{"formula": "Pd3Co2", "sg": "Cmmm", "case": "spins 120° spiral", "xc": "hybrid DFT (HSE06)", "average DOS within approximately ±0.4 eV of the Fermi level [states/eV per atom]": 0.392, "maximum site-projected spin moment [Bohr magnetons]": 2.345}
{"formula": "monoclinic Al5N3As2", "sg": "No. 5", "xc": "hybrid DFT (HSE06)", "remark": "doubtful: it includes the strain energy of another functional's geometry", "E_form [eV per atom]": -0.87}
{"formula": "tetragonal HfMnRhFe intermetallic", "sg": "No. 111", "xc": "PBEsol+DMFT", "maximum PM-phase persistent d-shell moment [Bohr magnetons]": 3.589, "maximum short-time (τ = 0) d-shell moment [Bohr magnetons]": 3.750}
{"formula": "Ti2MnFe", "sg": "Fm-3m", "xc": "HISS", "net magnetization [Bohr magnetons per atom]": 0.03}
{"formula": "trigonal rubidium sodium cobalt hydride Rb2NaCoH6", "sg": "No. 164", "xc": "mBJ", "50th-percentile optical transition energy [eV]": 9.866}
{"formula": "tetragonal Ti2Ni4InGa intermetallic", "sg": "No. 123", "xc": "AM05", "average DOS within approximately ±0.2 eV of the Fermi level [states/eV per atom]": 1.033}
{"formula": "hexagonal nickel carbide Ni3C", "sg": "No. 182", "xc": "SevenNet-l3i5 (machine-learned potential)", "E_form [eV per atom]": 0.02, "observed": "Ni3C (R-3c): formation enthalpy 9.2 kcal/mol, or 0.0997 eV/atom (298 K)"}
{"formula": "orthorhombic Zr2Sn intermetallic", "sg": "No. 62", "xc": "PET-MAD-S 1.6 (machine-learned potential)", "Debye temperature (elastic) [K]": 293.4}
{"formula": "rhombohedral Al2B3N3Sb2", "sg": "No. 160", "xc": "LAK", "average DOS within approximately ±0.2 eV of the Fermi level [states/eV per atom]": 0.202}
{"formula": "rhombohedral lanthanum copper fluoride LaCuF6", "sg": "No. 166", "xc": "r2SCAN0", "maximum site-projected spin moment [Bohr magnetons]": 1.280}
{"formula": "cubic Ta2MoMn intermetallic", "sg": "No. 225", "xc": "MACE-MPA-0 (machine-learned potential)", "remark": "without LO-TO splitting", "highest optical phonon frequency at Γ [cm^-1]": 228}
{"formula": "tetragonal Ge4SSe3", "sg": "No. 123", "xc": "DFT-PBEsol", "D_calc [g/cm^3]": 5.552, "mean nearest-neighbour distance [Å]": 2.721, "unit-cell parameter a [Å]": 3.899, "unit-cell parameter c [Å]": 11.01, "average Ge-site bond length (6 nearest neighbors) [Å]": 2.756}
{"formula": "Ga4AlP5", "sg": "I-4m2", "xc": "hybrid DFT (HSE06)", "computed minimum direct energy gap [eV]": 2.288}
{"formula": "monoclinic thallium sulfide Tl2S5", "sg": "No. 12", "xc": "hybrid DFT (HSE06)", "computed bandgap energy [eV]": 0.85, "observed": "Tl2S5 (phase not stated): band gap 1.5 eV"}
{"formula": "tetragonal Pd9AlSn2 intermetallic", "sg": "No. 123", "xc": "MACE-MPA-0 (machine-learned potential)", "volume [Å3/atom]": 16.2}
{"formula": "rhombohedral Bi3SbSeTe5", "sg": "No. 160", "case": "under 1 GPa pressure", "xc": "HSE06+D3", "unit-cell parameter a [Å]": 4.280, "unit-cell parameter c [Å]": 60.27, "D_calc [g/cm^3]": 7.637, "mean nearest-neighbour distance [Å]": 3.010, "shortest Sb–neighbor distance in the first coordination shell [Å]": 2.980, "largest Sb–ligand distance in the first coordination shell [Å]": 3.123}